Calculated properties

optB88-vdW//rev-vdW-DF2 predicts that NH₂_ad on the molybdenum (321) facet already bearing Cp ligands at a surface density of 2.4 nm⁻² (periodic surface cell of 1.67 square nanometres) (remark: the same calculation in rev-vdW-DF2 missed its lab check on clean surfaces; the layer rearranges into a lower form than its reference; the clean surface's cell may differ in width) has a change in adsorption energy relative to the clean surface (positive = weaker binding) of 0.30 eV.
r²SCAN+rVV10//rev-vdW-DF2 gives RuOF₄ adsorbed on Ru(0001) with an Zn precoverage of 15.7 nm⁻² (periodic surface cell of 1.02 square nanometres) (remark: the same calculation in rev-vdW-DF2 missed its lab check on clean surfaces; an adsorbed state may be short-lived; it binds differently on the clean surface) a change in adsorption energy relative to the clean surface (positive = weaker binding) of 1.68 eV.
r²SCAN+rVV10//rev-vdW-DF2 gives NH₃_ad on the iridium (111) facet already bearing Cp ligands at a surface density of 1.9 nm⁻² (periodic surface cell of 1.61 square nanometres) (remark: the same calculation in rev-vdW-DF2 missed its lab check on clean surfaces; the layer has a lower arrangement that the search missed; the clean surface's cell may differ in width) a change in adsorption energy relative to the clean surface (positive = weaker binding) of 0.35 eV.